When a Si atom (in H8NSi3; bonded to 3 H and N; Si-N 1.75 Å) of reacted trisilylamine (split into H8NSi3 (on Ge) and H (on Ge)) on bare Ge(100), with buckled dimers (p(2×2)) (coverage 0.78 per nm²) is calculated with PBEsol ΔSCF on r2SCAN+rVV10 geometries (remark: its lab check passed, but had no case like this; other products may be lower), the Si 2p3/2 core-electron binding energy (CEBE) from the adsorbate-free substrate's vacuum level on a scale anchored to one measured line is 105.96 eV.
We ran r2SCAN+rVV10//rev-vdW-DF2 on CH<sub>3</sub>I on the (321) surface of molybdenum (remark: the same calculation in rev-vdW-DF2 missed its lab check) and found that its adsorbate binding energy (negative = attractive) is -1.46 eV and its formation energy w.r.t. CH<sub>4</sub>(g) + HI(g) + H<sub>2</sub>(g) is -0.73 eV.